Computed values

Task: estimate the DFT (r2SCAN) result for an O vacancy with added OH near the interface of SiO2 on Si0.75Ge0.25(001) strained to Si (0.3 Å into the Si0.75Ge0.25 from interface 1) (remark: one site in one model; a lower structure may be missing; not checked against measurements).
Answer: binding energy relative to the gas-phase OH radical (positive when bound), Fermi energy at the VBM of Si0.75Ge0.25 4.48 eV, Eb (>0 bound, free OH radical reference) at midgap EF of Si0.75Ge0.25 4.20 eV and Eb(OH) relative to the isolated OH radical, Eb > 0 if bound, EF = EC of Si0.75Ge0.25 3.91 eV

Task: estimate the hybrid DFT (HSE06) result for a Ge dangling bond (backed by three Ge) with added OH near the interface of GeO2 on Ge(001) (1.5 Å into the Ge from interface 2) (remark: one site in one model; the site was built around H, so may be tight; a lower structure may be missing; not checked against measurements).
Answer: E_bind (>0 = bound) relative to free OH•, charge 0 before and after 3.64 eV, binding energy relative to the gas-phase OH radical (positive when bound), Fermi energy at the VBM of Ge 3.64 eV, passivation energy relative to a free OH radical (positive for binding), mid-gap Fermi level in Ge 3.33 eV and ΔEb (positive if bound) vs. free •OH, EF = Ec of Ge 3.00 eV